Computed values

Calculations on a (001) superlattice of rock-salt MgO and BeO (1 and 1 cation planes in turn, stress-free) with r2SCAN+rVV10 (remark: not checked against measurements; the rock-salt cell is probably only metastable) yield a formation energy from 0.5 MgO (rock salt) + 0.5 BeO (wurtzite) of 483.3 meV per formula unit.